{"compound": "*(CH3)2NNH2 → *CH3N(CH2)NH2 + *H on C2H5*-precovered Ru(0001), 4.9 C2H5* nm⁻²", "system": "A = 1.02 nm²", "method": "rev-vdW-DF2", "remark": "this method missed its lab check on clean surfaces' barriers; the layer has a lower arrangement that the search missed; the search may have missed a lower arrangement of the layer; any barrier to entering the layer is left out", "transition-state energy relative to the gas-phase reactant [eV]": -0.10}
{"compound": "the reaction TaI5* → TaI4* + I* on Al-terminated Al3Ta(110) precovered with 17.2 Al per nm²", "system": "1.4 nm² cell", "method": "r2SCAN+rVV10//rev-vdW-DF2", "remark": "the same calculation in rev-vdW-DF2 missed its lab check on clean surfaces' barriers; the top lies below the separated reactants or products", "transition-state energy relative to the gas-phase reactant [eV]": -2.03, "ETS(covered) − ETS(clean), both relative to the gas phase [eV]": 0.49}